Simulation summary

- amorphous indium gallium zinc oxide (In:Ga:Zn = 5:1:6 in atomic ratio) with interstitial chlorine, electron chemical potential at the CBM, ½Cl2 as the reservoir: HSE06 (relaxed in HSE06) (remark: a learned potential made the glass; not checked against measurements) standard deviation over sites of the formation energy (charge -1) 0.28 eV
- Cl on O's site in amorphous InGaZnO4 of low density (4.75 g/cm³), Fermi level at the conduction band minimum, against ½Cl2 and ½O2: HISS (remark: a learned potential made the glass; not checked against measurements) standard deviation over sites of the formation energy (charge +1) 0.39 eV
- an O vacancy in amorphous In-Sc oxide (In:Sc = 5:1), Fermi level at the conduction band minimum, against ½O2: HSE06 (relaxed in HSE06) (remark: a learned potential made the glass; not checked against measurements; at some sites another trap is over 1 eV lower) standard deviation over sites of the formation energy (charge 0) 0.68 eV
- Cl_i defect in amorphous In-Ga oxide, cation ratio In:Ga = 1:5, electron chemical potential at the CBM, ½Cl2 as the reservoir: HISS (remark: a learned potential made the glass; not checked against measurements) standard deviation over sites of the formation energy (charge -1) 0.47 eV